{"compound": "Al2BPAs2", "space_group": "P3m1", "system": "(11-20) surface, 9.4 Å film", "method": "HISS+SOC", "calculated direct gap Eg,dir [eV]": 1.493}
{"compound": "Sc2TiZn3", "space_group": "P4/mmm", "system": "(110) surface, 13.7 Å film", "method": "SOGGA", "density of states within about 0.2 eV of the Fermi energy [states/eV per atom]": 1.149}
{"compound": "Ir-Rh-Co-Al compound IrRhCoAl3", "space_group": "P4mm", "system": "(110) surface, 8.3 Å film", "method": "r2SCAN meta-GGA", "workfunction [eV]": 4.92}
{"compound": "cobalt nickel arsenide Co2Ni3As2", "space_group": "Ibam", "system": "(110) surface, 10.0 Å film", "method": "DFT (PBEsol)", "workfunction [eV]": 4.70}
{"compound": "TlGeSbBr6", "space_group": "P312", "system": "(11-20) surface, 14.3 Å film", "method": "HISS", "remark": "doubtful: the cells may differ in a second way, such as a distortion that only some of them made, so their differences needn't come from the stated change", "calculated band gap [eV]": 3.40}
{"compound": "ordered Zr0.375Ti0.625N", "space_group": "F222", "system": "B substituting for N (site 2 of 5), 1 in 16", "method": "r2SCAN meta-GGA", "density of states within about 0.4 eV of the Fermi energy [states/eV per atom]": 0.404}
{"compound": "ruthenium silicide Ru2Si", "space_group": "C2/m", "system": "(001) surface, 21.7 Å film", "method": "r2SCAN meta-GGA", "nearest-neighbor distance averaged over all atoms [Å]": 2.391, "film thickness measured between the outermost atomic centers [Å]": 19.84, "minimum interatomic distance [Å]": 2.293}
{"compound": "Co-Cu-Al compound CoCuAl", "space_group": "P2_1/m", "system": "(100) surface, 3.8 Å film", "method": "r2SCAN+rVV10", "net magnetization [Bohr magnetons per atom]": 0.55}
{"compound": "K2NH5", "space_group": "Cm", "method": "r2SCAN meta-GGA", "remark": "doubtful", "hole effective mass (harmonic mean over directions) [m_e]": 4.304}
{"compound": "PbCo2F6", "space_group": "P-31m", "system": "neutral Co interstitial, 27-atom cell", "method": "N12", "total spin moment ms of the cell [μB]": 19, "maximum spin magnetic moment on a single atom [μB]": 2.565}
{"compound": "lithium superoxide", "space_group": "Pbca", "method": "HSE06 hybrid DFT", "calculated direct gap Eg,dir [eV]": 1.927}
{"compound": "Ga5Al2N5P2", "space_group": "Cm", "method": "DFT (PBEsol)", "calculated band gap [eV]": 0.00}
{"compound": "V3Ga2", "space_group": "P4/mbm", "system": "(100) surface, 9.8 Å film", "method": "r2SCAN meta-GGA", "γ_surf [J m-2]": 2.58}
{"compound": "La2BiSbO8", "space_group": "C2", "method": "HSE06 hybrid DFT", "strong-absorption edge at α = 10 × 10⁴ cm⁻¹ [eV]": 3.946, "589 nm reflectivity [%]": 11.69, "refractive index at 589 nm": 2.039, "extinction coefficient at 589 nm": 0.000, "refractive index at 193 nm": 2.097, "extinction coefficient at 193 nm": 0.282}
{"compound": "Pd-Tl compound Pd13Tl9", "space_group": "P-3m1", "system": "neutral Pd vacancy (site 4 of 4), 44-atom cell", "method": "r2SCAN meta-GGA", "mean outward relaxation of the nearest neighbours around the defect [Å]": -0.046, "max. displacement of host atoms [Å]": 0.257}
{"compound": "strontium lead sulfide SrPb3S4", "space_group": "Cmmm", "system": "neutral Sr vacancy, 32-atom cell, from the pure elements", "method": "WC", "remark": "doubtful: it includes the strain energy of another functional's geometry", "defect formation enthalpy ΔHf [eV]": 6.58}
{"compound": "cesium vanadium sulfide CsVS3", "system": "(100) film, about 10 Å thick (on the ordered crystal's own axes)", "method": "DFT-LDA", "remark": "doubtful", "electron affinity χ [eV]": 4.40}
{"compound": "Sr2MnSi2O7", "space_group": "P-421m", "system": "neutral Sr-on-Mn antisite, 48-atom cell, from the pure elements", "method": "r2SCAN meta-GGA", "defect formation enthalpy ΔHf [eV]": -1.46}
{"compound": "2H-copper(I) aluminate", "space_group": "P6_3/mmc", "system": "(10-10) surface, 4.9 Å film", "method": "BEEF-vdW", "VBM depth below vacuum [eV]": 5.04}
{"compound": "PtBiSb", "space_group": "P213", "method": "GAM", "density of states within about 0.4 eV of the Fermi energy [states/eV per atom]": 0.350}
{"compound": "V3Mn", "space_group": "Fm-3m", "system": "(110) surface, 6.1 Å film", "method": "MACE-MPA-0 (machine-learned potential)", "γ_surf [J m-2]": 2.61}
{"compound": "barium zinc oxide", "space_group": "Cmcm", "system": "neutral interstitial O, 32-atom cell, from the pure elements", "method": "r2SCAN meta-GGA", "defect formation enthalpy ΔHf [eV]": 0.47}
{"compound": "ordered K2AuP0.5Sb0.5", "space_group": "Amm2", "method": "MGGAC", "calculated band gap [eV]": 1.41}
{"compound": "Rh-Sn compound RhSn", "space_group": "P6_3/mmc", "system": "(10-10) surface, 10.1 Å film", "method": "DFT-LDA", "workfunction [eV]": 4.50}